Simulation summary

| Formula | Symmetry | Case | Functional | Result |
|---|---|---|---|---|
| monoclinic NaRuO3 | P21/m | - | PBEsol | heat of formation -1.22 eV per atom |
| orthorhombic YWN3 | Cmcm | - | DD-PBE0 | computed VBM–CBM gap 2.05 eV |
| orthorhombic Ni5Sb | Cmmm | - | r2SCAN | electronic density of states near the Fermi level (within about 0.2 eV) 1.223 states/eV per atom |
| tetragonal Zr2Cu2GeSiSb2 | P-4m2 | keeping the Zr2Cu2GeSiAs2 lattice | r2SCAN+D3(BJ) | electronic density of states near the Fermi level (within about 0.2 eV) 0.196 states/eV per atom |